Formula  Symmetry  Method  O-site bond distance averaged over the first neighbor shell [angstrom]
LaHO₂  P2₁/m  r²SCAN  2.131